Compound & Space group & Case & Theory & Remark & Result \\
\hline
monoclinic CN3Ti4 & C2/m & (010) surface plane, 6.0 Å film & PBEsol & - & DOS near E_F (about ±0.2 eV) 0.513 states/eV per atom \\
orthorhombic GePdPtSi & Pmc2_1 & - & r²SCAN & - & DOS near E_F (about ±0.2 eV) 0.264 states/eV per atom \\
trigonal C3Ta2V & P-3m1 & (10-10) surface plane, 10.8 Å film & PBE & - & DOS near E_F (about ±0.2 eV) 0.388 states/eV per atom \\
cubic CuNi3 & Pm-3m & (111) surface plane, 4.0 Å film & PBEsol & - & DOS near E_F (about ±0.2 eV) 1.435 states/eV per atom; electron spin polarization in an energy window around E_F -68.79 %; largest single-site spin moment (m_max) 0.584 μB \\
tetragonal CrNbP2W2 & P4mm & (110) surface plane, 4.5 Å film & PBE & doubtful & DOS near E_F (about ±0.2 eV) 0.642 states/eV per atom \\
Pt2Al9 & P21/c & (001) surface, 13.2 Å film & WC & - & DOS near E_F (about ±0.2 eV) 0.307 states/eV per atom \\
orthorhombic GeNi2Si & Pmn2_1 & (010) surface plane, 16.0 Å film & PBE & - & DOS near E_F (about ±0.2 eV) 0.450 states/eV per atom \\
monoclinic PtSnTe4 & C2/m & (100) surface plane, 16.4 Å film & PBEsol & - & DOS near E_F (about ±0.2 eV) 0.415 states/eV per atom \\
AuAg & - & (11-20) film, about 7 Å thick, with Pt for the outermost Ag & PBE & doubtful & DOS near E_F (about ±0.2 eV) 0.359 states/eV per atom \\
InVSe4 & P2/m & - & LDA & - & DOS near E_F (about ±0.2 eV) 0.588 states/eV per atom; largest single-site spin moment (m_max) 0.000 μB \\
rock-salt CGe & Fm-3m & - & revPBE & - & DOS near E_F (about ±0.2 eV) 0.412 states/eV per atom; average band velocity magnitude at E_F 6.869 10⁵ m/s \\
beta-tin-type InSb & I-4m2 & (100) surface plane, 5.8 Å film & PBE & - & DOS near E_F (about ±0.2 eV) 0.460 states/eV per atom \\